Simulation summary

BBaN3Sr2 (P4/mmm) was studied in r²SCAN, where its mean electron effective mass equals 0.33 m_e.
C6CaMg3 (Pm) was studied in GGA-PBEsol, where its mean electron effective mass equals 0.57 m_e.
BiCa2K2Sb (P4mm) was studied in SCAN, where its mean electron effective mass equals 0.22 m_e.
Within HSE, BrCdClO2Sr2 (I4mm) is found to have a mean electron effective mass of 0.31 m_e.
MgZnSeTe (R3m) was studied in r²SCAN, where its mean electron effective mass equals 0.16 m_e.
BaCaS2Se2Sr2 (P2/m) was studied in r²SCAN+D3(BJ)-ATM (remark: doubtful), where its mean electron effective mass equals 0.41 m_e.
ZnGaAlSeS2Te (P1) was studied in r²SCAN+SOC (remark: doubtful), where its mean electron effective mass equals 0.23 m_e.
Within r²SCAN+SOC, YAuOSe (Cmme) is found to have a mean electron effective mass of 0.77 m_e.
Within PBEsol+D3(BJ), Cl6Hg2Mg (C2/m) is found to have a mean electron effective mass of 1.04 m_e.
Ga4S5Se3 (P1) was studied in r²SCAN, where its mean electron effective mass equals 0.31 m_e.
Within r²SCAN+D3(BJ)-ATM, ZnHfO3 (R3c) is found to have a mean electron effective mass of 0.41 m_e.
Within r²SCAN+D3(BJ), CdNa2SSe3Sn (P1) is found to have a mean electron effective mass of 0.28 m_e.
Within GGA-PBEsol, Ba2HfO6Pt (Fm-3m) (remark: doubtful) is found to have a mean electron effective mass of 0.46 m_e.
Sr2MgPbS4 (P2/m) was studied in LDA, where its mean electron effective mass equals 0.33 m_e.
Ba3O9Sc2W (P-3m1) was studied in r²SCAN, where its mean electron effective mass equals 0.83 m_e.
Within r²SCAN, AuCdKS2 (P2/c) is found to have a mean electron effective mass of 0.42 m_e.